DFT results

U2Tc (Cmmm) was studied in DFT (r2SCAN), where its density ρ equals 16.93 g/cm³, its signed distance to the hull of all other phases (positive above) equals 141 meV/atom, its atomisation energy per atom equals 5.70 eV atom⁻¹ and its DOS at the Fermi level equals 1.54 per eV per atom. Within r²SCAN+rVV10, Ca2CdSe3 (Cc) is found to have a density ρ of 3.65 g/cm³, a signed distance to the hull of all other phases (positive above) of 252 meV/atom and an atomisation energy per atom of 3.86 eV atom⁻¹. MgZnS2 (Pna21) was studied in DFT (r2SCAN), where its density ρ equals 3.03 g/cm³, its signed distance to the hull of all other phases (positive above) equals 21 meV/atom and its atomisation energy per atom equals 3.57 eV atom⁻¹. Within r²SCAN+rVV10, La5AgSe8 (I-4) is found to have a density ρ of 6.48 g/cm³, a signed distance to the hull of all other phases (positive above) of 16 meV/atom and an atomisation energy per atom of 5.39 eV atom⁻¹. Y2Sn3Sb (I4_1/amd) was studied in r²SCAN+rVV10, where its density ρ equals 6.90 g/cm³, its signed distance to the hull of all other phases (positive above) equals 60 meV/atom, its atomisation energy per atom equals 4.41 eV atom⁻¹ and its DOS at the Fermi level equals 0.34 per eV per atom. PbIn3O6 (R-3) was studied in DFT (r2SCAN), where its density ρ equals 7.69 g/cm³, its signed distance to the hull of all other phases (positive above) equals 118 meV/atom and its atomisation energy per atom equals 4.25 eV atom⁻¹. LaNb2O6 (C2/m) was studied in DFT (r2SCAN), where its density ρ equals 5.45 g/cm³, its signed distance to the hull of all other phases (positive above) equals 70 meV/atom, its atomisation energy per atom equals 6.90 eV atom⁻¹ and its DOS at the Fermi level equals 0.08 per eV per atom. Within DFT (r2SCAN), SrNi3Ga2 (P6/mmm) is found to have a density ρ of 7.14 g/cm³, a signed distance to the hull of all other phases (positive above) of -4 meV/atom, an atomisation energy per atom of 3.96 eV atom⁻¹ and a DOS at the Fermi level of 0.25 per eV per atom. Within DFT (r2SCAN), LaNi4Rh (Cmmm) is found to have a density ρ of 8.99 g/cm³, a signed distance to the hull of all other phases (positive above) of 6 meV/atom, an atomisation energy per atom of 4.96 eV atom⁻¹ and a DOS at the Fermi level of 0.77 per eV per atom. Within DFT (r2SCAN), Mg3AlSbO7 (I4mm) is found to have a density ρ of 4.12 g/cm³, a signed distance to the hull of all other phases (positive above) of 426 meV/atom and an atomisation energy per atom of 4.85 eV atom⁻¹. SrAl2Sb2O7 (R32) was studied in r²SCAN+rVV10, where its density ρ equals 4.33 g/cm³, its signed distance to the hull of all other phases (positive above) equals 46 meV/atom and its atomisation energy per atom equals 5.48 eV atom⁻¹. NaLuO2 (R-3m) was studied in DFT (r2SCAN), where its density ρ equals 7.31 g/cm³, its signed distance to the hull of all other phases (positive above) equals -141 meV/atom and its atomisation energy per atom equals 5.83 eV atom⁻¹. Mo2Si (I4/mcm) was studied in DFT (r2SCAN), where its density ρ equals 8.44 g/cm³, its signed distance to the hull of all other phases (positive above) equals 60 meV/atom, its atomisation energy per atom equals 5.61 eV atom⁻¹ and its DOS at the Fermi level equals 0.73 per eV per atom. Within DFT (r2SCAN), Hg3Pb4 (I4/mmm) is found to have a density ρ of 12.09 g/cm³, a signed distance to the hull of all other phases (positive above) of 26 meV/atom, an atomisation energy per atom of 1.78 eV atom⁻¹ and a DOS at the Fermi level of 0.42 per eV per atom. Dy5Ni2In4 (Pbam) was studied in r²SCAN+rVV10, where its density ρ equals 9.26 g/cm³, its signed distance to the hull of all other phases (positive above) equals 2 meV/atom and its DOS at the Fermi level equals 0.63 per eV per atom. Within r²SCAN+rVV10, orthorhombic yttrium barium copper oxide is found to have a density ρ of 6.52 g/cm³, a signed distance to the hull of all other phases (positive above) of 0 meV/atom, an atomisation energy per atom of 5.29 eV atom⁻¹ and a DOS at the Fermi level of 0.19 per eV per atom. In the lab, Ba2YCu3O7 (Pmmm) shows a density of 6.3 g/cm³ (oxygen content 7-x). Within DFT (r2SCAN), Zr2S (Pnnm) is found to have a density ρ of 6.36 g/cm³, a signed distance to the hull of all other phases (positive above) of -4 meV/atom, an atomisation energy per atom of 6.03 eV atom⁻¹ and a DOS at the Fermi level of 0.55 per eV per atom. Within DFT (r2SCAN), RbSrNb2O6 (P4/mmm) is found to have a density ρ of 5.75 g/cm³, a signed distance to the hull of all other phases (positive above) of -21 meV/atom, an atomisation energy per atom of 6.19 eV atom⁻¹ and a DOS at the Fermi level of 0.20 per eV per atom. MgCu2-type GdAl2 was studied in DFT (r2SCAN), where its density ρ equals 5.72 g/cm³, its signed distance to the hull of all other phases (positive above) equals -102 meV/atom, its atomisation energy per atom equals 4.30 eV atom⁻¹ and its DOS at the Fermi level equals 0.34 per eV per atom. In the lab, GdAl2 (Fd-3m) shows a density of 5.689 g/cm³ (X-ray density). Zr4BN (I-4m2) was studied in DFT (r2SCAN), where its density ρ equals 6.15 g/cm³, its signed distance to the hull of all other phases (positive above) equals 114 meV/atom, its atomisation energy per atom equals 6.47 eV atom⁻¹ and its DOS at the Fermi level equals 0.75 per eV per atom. Within r²SCAN+rVV10, indium monoselenide (I4/mmm) is found to have a density ρ of 6.52 g/cm³, a signed distance to the hull of all other phases (positive above) of 41 meV/atom and an atomisation energy per atom of 3.27 eV atom⁻¹. Measurements on InSe (phase not stated) find a density of 5.55 g/cm³. Nb2V3Si4 (P21/c) was studied in DFT (r2SCAN), where its density ρ equals 5.97 g/cm³, its signed distance to the hull of all other phases (positive above) equals -8 meV/atom, its atomisation energy per atom equals 5.71 eV atom⁻¹ and its DOS at the Fermi level equals 0.69 per eV per atom. Fe15GaGe4 (R-3m) was studied in DFT (r2SCAN), where its density ρ equals 8.33 g/cm³, its signed distance to the hull of all other phases (positive above) equals 65 meV/atom, its atomisation energy per atom equals 4.44 eV atom⁻¹ and its DOS at the Fermi level equals 0.77 per eV per atom. Within DFT (r2SCAN), wurtzite indium phosphide (P6_3mc) is found to have a density ρ of 4.70 g/cm³ and an atomisation energy per atom of 3.27 eV atom⁻¹. As measured, InP (F-43m) has a density of 4.78 g/cm³ (single crystal, 298 K) and a cohesive energy of 630 kJ/mol, or 3.26 eV per atom (heats of formation). ThCu4Al8 (I4/mmm) was studied in DFT (r2SCAN), where its density ρ equals 5.81 g/cm³, its signed distance to the hull of all other phases (positive above) equals 14 meV/atom, its atomisation energy per atom equals 4.17 eV atom⁻¹ and its DOS at the Fermi level equals 0.36 per eV per atom. AcSeBr (P2_1/c) was studied in r²SCAN+rVV10, where its density ρ equals 6.05 g/cm³ and its atomisation energy per atom equals 5.03 eV atom⁻¹. Within DFT (r2SCAN), D019 WIr3 is found to have a density ρ of 21.86 g/cm³, a signed distance to the hull of all other phases (positive above) of -65 meV/atom, an atomisation energy per atom of 7.70 eV atom⁻¹ and a DOS at the Fermi level of 0.50 per eV per atom. Within DFT (r2SCAN), Cs2HfTe3 (Cmcm) is found to have a density ρ of 5.02 g/cm³, a signed distance to the hull of all other phases (positive above) of -23 meV/atom and an atomisation energy per atom of 3.67 eV atom⁻¹. Within DFT (r2SCAN), Ba2OTe (P4/nmm) is found to have a density ρ of 5.37 g/cm³, a signed distance to the hull of all other phases (positive above) of -46 meV/atom and an atomisation energy per atom of 4.78 eV atom⁻¹. Dy2MnPdO6 (P2_1/c) was studied in r²SCAN+U, where its density ρ equals 8.45 g/cm³ and its signed distance to the hull of all other phases (positive above) equals 75 meV/atom. Ti5Ge2C3 (R-3m) was studied in DFT (r2SCAN), where its density ρ equals 5.51 g/cm³, its signed distance to the hull of all other phases (positive above) equals -2 meV/atom, its atomisation energy per atom equals 6.33 eV atom⁻¹ and its DOS at the Fermi level equals 0.27 per eV per atom. Te2O5 (P21) was studied in r²SCAN+rVV10, where its density ρ equals 5.76 g/cm³, its signed distance to the hull of all other phases (positive above) equals 1 meV/atom and its atomisation energy per atom equals 3.82 eV atom⁻¹. Experimentally, it has a density of 5.69 g/cm³.